1. methylated amorphous SiO2 (a model of SiOCH), with 2.8 Si-CH3 and 1.4 OH per nm², reaction OH* + PhCOOH → C7H5O2* + H2O (PhCOOH = benzoic acid), 1.45 nm² cell, gas at 10 Pa: transition-state theory on r²SCAN+rVV10 (remark: this method missed its lab check on sticking probabilities; one patch of a glass that a learned potential made; the slab may have a lower form) Arrhenius activation energy for reaction from the adsorbed state (250 °C) 1.02 eV, log10 of the prefactor of the reaction from the adsorbed state in s⁻¹ at 250 °C 12.4, log10 of the first-order rate constant for reaction of the adsorbed species, in s⁻¹, at 250 °C 2.5, lg(k_rev/s⁻¹), T = 250 °C 4.5, base-10 logarithm of the reactive sticking coefficient, 250 °C -7.8